* GaB4N3P2 [R3m, rhombohedral]: GFN1-xTB (tight binding) (remark: doubtful: the gap is so narrow that the bands may be crossed or inverted) computed smallest direct gap 0.140 eV